According to r2SCAN-D4//ωB97X-D3(BJ), the gas-phase ion-pair formation e⁻ + Mo(CO)2(PMe3) → Mo(CO)(PMe3)⁻ + CO⁺ + e⁻ (remark: not checked against measurements; a ground state's spin is unsure) has a thermochemical onset at 0 K of 16.05 eV. At the r2SCAN level, an In atom (bonded to 6 O; to 5 O without the defect; 3.00 Å from the defect) at interstitial H (charge -1; as a hydroxyl; nearest metals In at 2.7 Å, In at 2.7 Å, In at 2.8 Å, In at 3.0 Å and In at 3.1 Å) in In₂O₃ in the amorphous state (remark: such values missed their lab check, which had only other elements; a learned potential made the glass; it may ionize in a larger cell; metals trap two of the electrons, and in HSE06 such forms are almost never as stable as charge +1; the sign means little, as η is near 1) shows a C_Q (e²qQ/h) of ¹¹⁵In of -234 MHz and an asymmetry ηQ of the quadrupole coupling tensor of 0.91. At the r2SCAN+rVV10 level, the reaction [C5H7O2]* + MoCl5 → Cl* + [C5H7O2]MoCl4* at a full inhibitor layer of acetylacetone (enol) (bound by Hacac → C5H7O2* + ½ H2; 2.5 per nm²) on clean (0001) facet of Ru (supercell area of 1.57 nm²) (remark: not checked against measurements) shows a ΔE, separated reactants → adsorbed products of -2.96 eV. At the PBEsol on HSE06 geometries level, Al on Si's site next to Al on Si's site in diamond cubic Si [Fd-3m] (charge -1, spin 1/2, about D3d symmetry, nucleus: Si with 4 Si at 2.35 to 2.36 Å, 7.59 Å from the atom with the most spin, mean of 6 alike) shows a net unpaired spin inside the atomic Voronoi polyhedron of 0.007 electrons. According to HSE06 ΔSCF on r2SCAN+rVV10 geometries, a C atom (in C3H9Si; bonded to 3 H and Si; one of 3 alike) of reacted SiMe3Cl (split into C3H9Si (on O) and Cl (on Zn)) on pristine am-InGaZnO₄ surface (adsorbate coverage of 0.86 per nm²) (remark: not checked against measurements; one small patch, and a learned potential made the glass; other products may be lower) has a C 1s binding energy shift relative to C bonded to 3 H and one Si in gas-phase SiMe3Cl of 0.13 eV. At the r2SCAN with HSE06 band edges level, Zn at an interstitial site (Znᵢ) in 4H-SiC (remark: a further charge may be stable; a lower state may be missing) shows a most positive thermodynamically stable charge state of 2 e and a lowest stable net charge of 0.00 e. According to harmonic transition-state theory on r2SCAN+rVV10//rev-vdW-DF2, CC(O)O(ads) → CO₂(ads) + C(ads) on Cu(111) (remark: the same calculation in rev-vdW-DF2 missed its lab check on barriers) has a log10(kf/s⁻¹) at 200 °C of 5.4, a log10(kf/s⁻¹) at 300 °C of 6.9, a log10(kf/s⁻¹) at 400 °C of 7.9 and a log10(k_rev/s⁻¹) at 300 °C, per site at unit coverages of 8.9. According to r2SCAN+rVV10, the reaction Si-Si + HCl → Si-Cl + H-Si of one molecule with one Si-Si bond in amorphous Si₄₀C₄₄H₆₀ (SiC:H, [H] = 42 at.%) (at one 2.28 Å bond picked for a low transition state, with the attacked Si bonded to 2 C and 2 Si, and the leaving Si to 3 C and 1 Si at angles of 103°, 112° and 117° to the bond, with the molecule beside it, before it reacts) (remark: the glass is a bond-switching model) has a separation between the attacked Si and the departing Si of 2.28 angstrom, a separation between the Si under attack and the incoming molecule's Cl of 4.92 angstrom, a distance of the transferred hydrogen atom from the molecule's chlorine atom of 1.31 angstrom and a Si(leaving)–H(transferred) distance of 5.00 angstrom. According to HSE06-D3(BJ)//r2SCAN+rVV10, MoCl5 adsorbed on a full inhibitor layer of butylphosphonic acid (bound by BuPO3H2 + OH* → PC4H10O3* + H2O; 1.4 per nm²), less one molecule per cell, on amorphous WO₃ slab with a surface OH density of 4.1 per nm², modeling the native oxide on tungsten (supercell area of 1.46 nm²) (remark: not checked against measurements; one patch of a glass that a learned potential made) has a molecular adsorption energy (negative if bound) of -1.32 eV. According to r2SCAN ΔSCF on r2SCAN+rVV10 geometries, a surface O atom (bonded to 4 Zr; 2.5 Å below the surface's top heavy atom; one of 8 alike) of fluorinated (001)-oriented m-ZrO₂ slab with 7.5 bridge-bonded F atoms per nm² (remark: its lab check passed, but had no case like this) has an O 1s XPS binding energy on the vacuum scale with single-line experimental calibration of 536.50 eV, an O 1s chemical shift referenced to the substrate's own O 1s line of 0.37 eV, an initial-state contribution to the O 1s core-level shift relative to the substrate peak of 0.20 eV and a final-state component of the O 1s CLS (referenced to the substrate line) of 0.17 eV. According to r2SCAN on r2SCAN+rVV10 geometries, the adsorbed product of the step O-H* + O-TiCl3* → (O)2TiCl2* + HCl (earlier: TiCl4 binds at O-H and loses Cl as HCl) on hydroxylated (001) surface of anatase TiO₂ with 4.7 terminal OH groups per nm² (adsorbate coverage of 0.78 per nm²) (remark: the real surface's full reconstruction is left out; the product may have lower forms) has a vacuum level with the adsorbate relative to that of the adsorbate-free surface of 0.25 eV. According to r2SCAN+rVV10, rutile TiO₂ ((100) film clamped to the lattice of IrO2, space group Pnn2) (remark: not checked against measurements) has a strain energy E_strain relative to the zero-stress cell of 139.2 meV per formula unit, a ⟨σ∥⟩ (tension positive) of 7.5 GPa, an in-plane strain εa imposed through the basal lattice constant (tensile > 0) of -2.40 % and an in-plane strain imposed via lattice parameter c (positive = tensile) of 7.12 %. At the r2SCAN+rVV10 level, a C atom (in C4H14N3Zr; bonded to 3 H and N; one of 4 alike) of the adsorbed product of the step O-Zr(NMe2)3* + NH3 → O-Zr(NH2)(NMe2)2* + HNMe2 (earlier: Zr(NMe2)4 binds at O-H and loses NMe2 as HNMe2) on α-cristobalite SiO2(101) with 4.9 single silanols per nm² (coverage 0.61 per nm²) (remark: the product may have lower forms) shows a shortest C-H bond distance of 1.09 angstrom, a maximum C–H bond length of 1.10 angstrom, a d(C–N) of 1.45 angstrom and a height along the surface normal, measured from the adsorbate-free slab's topmost heavy atom of 2.3 angstrom. According to ωB97M-V//ωB97X-D3(BJ), the gas-phase dissociative electron attachment e⁻ + SiH2F(NsBu2) → SiH2F⁻ + NsBu2 (remark: not checked against measurements) has a thermochemical onset at 0 K of 2.67 eV. According to harmonic transition-state theory on optB88-vdW//rev-vdW-DF2, the surface reaction CH₃(a) → CH₂(a) + H(a) on the Si termination of TiSi(210) (unit cell axes b < c < a) (remark: the same calculation in rev-vdW-DF2 missed its lab check on barriers) has a log10(kf/s⁻¹) at 200 °C of 4.9, a log10(kf/s⁻¹) at 300 °C of 6.4, a log10(kf/s⁻¹) at 400 °C of 7.4 and a log10(k_rev/s⁻¹) at 300 °C, per site at unit coverages of 5.4. According to HSE06, B substituting for Hf (B_Hf) in monoclinic HfO₂ (M_tot = 1 μ_B at q = 0, M_tot = 0 μ_B at q = -1) (remark: it has rearranged away from the named sites; the host also self-traps holes; from an extrapolated curve; such barriers missed their lab check, and real ones can be far lower) has a classical hole trapping barrier from configuration-coordinate potential energy curves, defect charge -1 before capture of 0.02 eV and a nonradiative hole capture barrier in the Marcus approximation, charge state -1 before capture of 0.04 eV. According to a collision-limit estimate on r2SCAN-D4//PBE0-D3(BJ), the gas-phase reaction ZnMeBr → ZnBr + Me (remark: not checked against measurements) has an upper-bound log10 k(p→∞) at 200 °C, with k in s⁻¹ of -14.0, an upper-bound log10 k(p→∞) at 300 °C, with k in s⁻¹ of -8.5 and an upper-bound log10 k(p→∞) at 400 °C, with k in s⁻¹ of -4.5. According to rev-vdW-DF2//r2SCAN+rVV10, the reaction [C2H3O2]* + Mo(C6H6)2 → [C2H3O2]Mo(C6H6)* + C6H6 at a full inhibitor layer of acetic acid (bound by AcOH + NH2* → C2H3O2* + NH3; 4.3 per nm²) on a-Si₃N₄ slab terminated by NH₂ (4.3 nm⁻²) and NH (4.3 nm⁻²) (supercell area of 1.16 nm²) (remark: not checked against measurements; from a constrained structure, not a true saddle; its edge-sharing tetrahedra may be unusually reactive; one patch of a glass that a learned potential made; the slab has a lower form; the true top may be higher) has an activation energy from the adsorbed state of 0.76 eV. At the r2SCAN-D4/SMD//B3LYP-D4 level, aqueous acid attack by H₃O⁺ on cluster-modeled SiO₂ (SiF₃-OSi(OSiH₃)₃) with hydrolytic Si-O bond rupture (associative pathway, 3 additional explicit waters, etchant concentration 1 mol/L) (remark: this method missed its lab check; the change with temperature is unreliable; probably too high, as the hydronium must stay beside the bond) shows a log₁₀(k_TST/s⁻¹) per bond (80 °C, [etchant] = 1 M) of 1.5 and a log₁₀(k_TST/s⁻¹) per bond (160 °C, [etchant] = 1 M) of 1.4. At the ωB97X-D3(BJ) level, the gas-phase reaction SiCl3(CH2CH2CH3) + Si(OH)(NH2)3 → Si(NH2)3(OSiCl2(CH2CH2CH3)) + HCl (second reactant: a molecular model of a silanol on nitride; surface modeled: silicon nitride) shows a r(Si–O) for the bond formed in the first product of 1.61 angstrom, a BO_Mayer(Si–O) of the new bond in product 1 of 1.26, a Hirshfeld partial charge on Si at the reaction center of the first product of 0.43 e, an interatomic distance R(H-Cl) of the newly created bond in the second product of 1.28 angstrom and a Mayer bond order of the second product's new hydrogen–chlorine bond of 0.99. According to harmonic transition-state theory on RPBE//rev-vdW-DF2, TaBr₅_ad + H_ad → TaBr₄_ad + HBr_ad on TaN(10-11) (ε phase, N-terminated) (remark: only an estimate, as no saddle converged; a reactant or product has no intact minimum) has a log10(k_rev/s⁻¹) at 300 °C, per site at unit coverages of -0.4. According to PBEsol, V_Ti-mediated Zn_Ti diffusion in rock salt TiN (path: the lowest for long-range travel) (remark: not checked against measurements) has a migration energy ΔEm of 3.64 eV. According to transition-state theory on HSE06-D3(BJ)//r2SCAN+rVV10, the reaction O-[C4H12NSi]* + Mo(NtBu)2(NMe2)2 → O-Mo(NtBu)2(NMe2)* + [C4H12NSi]NMe2 (Mo(NtBu)2(NMe2)2 = bis(tert-butylimido)bis(dimethylamido)molybdenum) at a full inhibitor layer of bis(dimethylamino)dimethylsilane (bound by SiMe2(NMe2)2 + H* → SiC4H12N* + C2H7N; 1.8 per nm²), less one molecule per cell, on amorphous Al₂O₃ with 7.2 OH/nm² (1.11 nm² periodic slab, gas held at 10 Pa) (remark: not checked against measurements; an unconfirmed saddle; crowded by its periodic images; one patch of a glass that a learned potential made; other bonds change too; the slab has a lower form; with estimated vibrations) has a log₁₀ of the net reaction rate per surface site (s⁻¹) at 150 °C, side reactions ignored of -13.8, a log₁₀ of the net reaction rate per surface site (s⁻¹) at 250 °C, side reactions ignored of -12.6 and a log₁₀ of the net reaction rate per surface site (s⁻¹) at 350 °C, side reactions ignored of -11.8. According to LAK on r2SCAN geometries, an O atom (bonded to 2 In and 2 Zn; 2.82 Å from the defect) at interstitial H (charge -1; as H on metal; nearest metals Zn at 1.6 Å, Zn at 1.7 Å, Zn at 2.9 Å, In at 2.9 Å and Ga at 3.0 Å) in amorphous In-Ga-Zn-O (In:Ga:Zn = 5:1:3) (remark: such values missed their lab check; a learned potential made the glass; usually not the lowest form at this charge) has a ¹⁷O QCC (C_Q) of -2.17 MHz.